DFT-r2SCAN predicts that cubic NiPdSb (space group F-43m) has a volume of 17 Å³ per atom.